{"formula": "Bi2CdO2Se2", "sg": "No. 137", "xc": "HSE06", "calculated least direct gap [eV]": 2.08, "calculated band gap with spin-orbit coupling [eV]": 1.45, "calculated least direct gap with spin-orbit coupling [eV]": 1.64}
{"formula": "YMoO4", "sg": "No. 15", "xc": "HSE06", "calculated least direct gap [eV]": 1.42}
{"formula": "ordered InAs0.5P0.5", "sg": "No. 115", "xc": "HSE06", "calculated least direct gap [eV]": 0.89, "calculated band gap with spin-orbit coupling [eV]": 0.82}
{"formula": "NaSr3TaO6", "sg": "No. 167", "xc": "GW (G₀W₀@r2SCAN)", "calculated least direct gap [eV]": 6.19, "quasiparticle weight at valence top": 0.76, "quasiparticle weight at conduction bottom": 0.83, "calculated band gap with spin-orbit coupling [eV]": 6.18, "calculated least direct gap with spin-orbit coupling [eV]": 6.18}
{"formula": "NiP2O6", "sg": "C2/c", "xc": "HSE06", "calculated least direct gap [eV]": 5.95}
{"formula": "BiCoPdO6", "sg": "No. 163", "xc": "HSE06", "calculated least direct gap [eV]": 0.88, "calculated band gap with spin-orbit coupling [eV]": 0.77, "calculated least direct gap with spin-orbit coupling [eV]": 0.92}
{"formula": "SrCPH6I3", "sg": "Pm", "xc": "r2SCAN", "calculated least direct gap [eV]": 4.35, "calculated band gap with spin-orbit coupling [eV]": 4.01}
{"formula": "K2LiCaBr5", "sg": "No. 36", "xc": "HSE06", "calculated least direct gap [eV]": 5.67, "calculated band gap with spin-orbit coupling [eV]": 5.52, "calculated least direct gap with spin-orbit coupling [eV]": 5.52}
{"formula": "ordered Cs0.5Rb0.5RuS2", "sg": "No. 8", "xc": "HSE06", "calculated least direct gap [eV]": 1.22}
{"formula": "CuCrTiS4", "sg": "P2", "xc": "HSE06", "calculated least direct gap [eV]": 1.10}
{"formula": "Na4Sn4(C2O4)3F6", "sg": "No. 2", "xc": "HSE06", "calculated least direct gap [eV]": 3.35, "calculated band gap with spin-orbit coupling [eV]": 3.34, "calculated least direct gap with spin-orbit coupling [eV]": 3.34}
{"formula": "MnSbS2Br", "sg": "No. 12", "xc": "HSE06", "calculated least direct gap [eV]": 2.42, "calculated band gap with spin-orbit coupling [eV]": 2.20}
{"formula": "Cs3Ca2PaS6", "sg": "No. 12", "xc": "HSE06", "calculated least direct gap [eV]": 3.48, "calculated band gap with spin-orbit coupling [eV]": 3.38, "calculated least direct gap with spin-orbit coupling [eV]": 3.38}
{"formula": "Ba3SmInS6", "sg": "R-3c", "xc": "HSE06", "remark": "4f levels left out", "calculated least direct gap [eV]": 3.52}
{"formula": "Ca8AuSb5", "sg": "No. 82", "xc": "HSE06", "calculated least direct gap [eV]": 1.35, "calculated band gap with spin-orbit coupling [eV]": 0.75, "calculated least direct gap with spin-orbit coupling [eV]": 1.04}
{"formula": "CdPu4O12", "sg": "C2/m", "xc": "r2SCAN+U", "calculated least direct gap [eV]": 0.74, "calculated band gap with spin-orbit coupling [eV]": 0.62}
{"formula": "Y5O4(TeO3)2Cl3", "sg": "C2/m", "xc": "HSE06", "calculated least direct gap [eV]": 4.96, "calculated band gap with spin-orbit coupling [eV]": 4.92, "calculated least direct gap with spin-orbit coupling [eV]": 4.93}
{"formula": "C24H38N8O8", "sg": "No. 2", "xc": "r2SCAN+rVV10", "calculated least direct gap [eV]": 2.73}
{"formula": "NiFeO3", "sg": "No. 146", "xc": "HSE06", "calculated least direct gap [eV]": 1.67}
{"formula": "C6H12MnO14P2", "sg": "No. 2", "xc": "HSE06", "calculated least direct gap [eV]": 3.85}
{"formula": "Cs2KUCl6", "sg": "No. 225", "xc": "r2SCAN+U", "calculated least direct gap [eV]": 2.25, "calculated band gap with spin-orbit coupling [eV]": 1.99}
{"formula": "PdC10N2H8Cl4", "sg": "No. 2", "xc": "HSE06", "calculated least direct gap [eV]": 3.60, "calculated band gap with spin-orbit coupling [eV]": 3.57}
{"formula": "Na2PaU2Se6", "sg": "No. 12", "xc": "HSE06", "calculated least direct gap [eV]": 0.85}
{"formula": "MnTl2SnPo4", "sg": "I-42m", "xc": "r2SCAN+rVV10", "calculated least direct gap [eV]": 0.39, "calculated band gap with spin-orbit coupling [eV]": 0.13}